* SiGe4C (#8): HSE06 E_f 0.33 eV atom⁻¹
* CdPt2Sr2 (#71): SCAN (remark: doubtful: it includes the strain energy of another functional's geometry) E_f -0.87 eV atom⁻¹
* RhNaTe2 (#166): PBEsol E_f -0.54 eV atom⁻¹
* PdZrTiHf (#99): r2SCAN E_f -0.31 eV atom⁻¹
* BiNb2K3O9 (#164): PBEsol E_f -2.12 eV atom⁻¹
* ScNi2Pb (Fm-3m): r2SCAN E_f -0.30 eV atom⁻¹
* Ti5Ru4Al (P4/mmm): MACE-MPA-0 (machine-learned potential) E_f -0.67 eV atom⁻¹
* Cd6S5Se (#157): PET-OMat-S (machine-learned potential) E_f -0.64 eV atom⁻¹
* AlZnAu2Mg (#156): PBEsol+D3(BJ) E_f -0.39 eV atom⁻¹
* PbGe3O8 (Cmmm): r2SCAN E_f -1.57 eV atom⁻¹
* CaZnN (P42/mmc): HSE06 E_f -0.29 eV atom⁻¹
* In3Sc6CdMg2 (#12): r2SCAN E_f -0.39 eV atom⁻¹
* AlTlHgSeTe3 (#1): r²SCAN+D3(BJ)-ATM E_f -0.36 eV atom⁻¹
* NaLiO (#129): TPSS E_f -1.26 eV atom⁻¹
* MgIn2S4 (magnesium indium sulfide) (#111): r2SCAN E_f -1.02 eV atom⁻¹
* CuAuV4C2 (#187): HSE06 (remark: doubtful: it includes the strain energy of another functional's geometry) E_f -0.37 eV atom⁻¹
* SnPdMg4 (#97): PET-OMat-S (machine-learned potential) E_f -0.29 eV atom⁻¹
* Pb7Ge9 (#156): PBEsol E_f 0.30 eV atom⁻¹
* Ca2Al3InO8 (Pm): r2SCAN E_f -2.99 eV atom⁻¹
* SnGa2Ni2 (#164): PBEsol E_f -0.31 eV atom⁻¹
* InTi4C2P (#187): BLYP E_f -0.85 eV atom⁻¹
* Mg3Sc4Hf (P4/mmm): PBEsol E_f -0.02 eV atom⁻¹
* Ga2Cu2ScCa (#164): PBEsol E_f -0.47 eV atom⁻¹
* Ca2PdZnP2 (P-6m2): MS1 E_f -0.86 eV atom⁻¹